## AlN2VZr2 in Imm2
PET-OMat-S (machine-learned potential) results
remark: without LO-TO splitting
highest zone-center phonon: 660 cm-1

## Ru2VZn in P4/mmm, at p = 8 GPa
PET-OMAD-S (machine-learned potential) results
remark: without LO-TO splitting
highest zone-center phonon: 296 cm-1

## Ag2CdGeSe3Te in Cm, (010) biaxial strain, ε = +0.8%
PET-OMat-S (machine-learned potential) results
remark: without LO-TO splitting
highest zone-center phonon: 239 cm-1

## HfZnZr in P63/mmc
PET-OMat-S (machine-learned potential) results
remark: without LO-TO splitting
highest zone-center phonon: 174 cm-1

## NiAs-type AuSn, +1% strain along the [0001] axis, no transverse cell relaxation
HSE06 results
remark: without LO-TO splitting
highest zone-center phonon: 145 cm-1

## Al3As4B2Sb in R3m
PET-MAD-S 1.6 (machine-learned potential) results
remark: without LO-TO splitting
highest zone-center phonon: 655 cm-1

## chalcopyrite GeMgP2
PBEsol results
remark: without LO-TO splitting
highest zone-center phonon: 380 cm-1

## Pd3Pt6ScY2 in C2/m, +1.5% biaxial strain parallel to (010), zero out-of-plane strain
PBEsol results
remark: without LO-TO splitting
highest zone-center phonon: 209 cm-1

## F6PdSr in Fm-3m, +3% biaxial strain parallel to (001), zero out-of-plane strain
HSEsol results
remark: without LO-TO splitting
highest zone-center phonon: 630 cm-1

## Cl3CsLi2 in Immm, in the Li2TlCl3 lattice
BEEF-vdW results
remark: doubtful: the result may have an error that comes from the set-up or the analysis; without LO-TO splitting
highest zone-center phonon: 361 cm-1

## HLaS in P63/mmc
r2SCAN results
remark: without LO-TO splitting
highest zone-center phonon: 1057 cm-1

## tetragonal γ-AlLiO2
r2SCAN results
remark: without LO-TO splitting
highest zone-center phonon: 847 cm-1